## hexagonal La2O3 (space group P-3m1), Mn-on-La substitution, charge +1, spin 3/2, about Cs symmetry, nucleus: La with 7 O at 2.37 to 2.70 Å, 3.91 Å from the atom with the most spin, mean of 2 alike
HSE06 results
remark: hardly checked against measurements for such a metal; this charge is never the stable one; the isotropic part lacks core polarization
¹³⁹La isotropic hyperfine coupling constant: 0.25 MHz
¹³⁹La dipolar hyperfine term A_dip (A∥ = A_iso + 2A_dip): -0.20 MHz

## tetragonal ZrSiO4 (space group I41/amd), La-on-Zr substitution, charge +1, spin 1, about C1 symmetry, nucleus: La with 8 O at 2.30 to 2.60 Å, part of the defect, 4.86 Å from the atom with the most spin
PBEsol on HSE06 geometries results
remark: the defect's images may have set the spin's place; the isotropic part lacks core polarization
¹³⁹La isotropic hyperfine coupling constant: -5.03 MHz
¹³⁹La dipolar hyperfine term A_dip (A∥ = A_iso + 2A_dip): 7.26 MHz

## HfZrO4 (space group Pc), complex of a La-on-Zr substitution and a Ti-on-Hf substitution, polar orthorhombic phase, Hf and Zr in alternate (001) planes, charge 0, spin 1/2, about C1 symmetry, nucleus: La with 8 O at 2.31 to 2.82 Å, part of the defect, 4.44 Å from the atom with the most spin
r2SCAN on HSE06 geometries results
remark: a lower, rearranged state exists; the isotropic part lacks core polarization
¹³⁹La isotropic hyperfine coupling constant: 72.5 MHz
¹³⁹La dipolar hyperfine term A_dip (A∥ = A_iso + 2A_dip): 28.7 MHz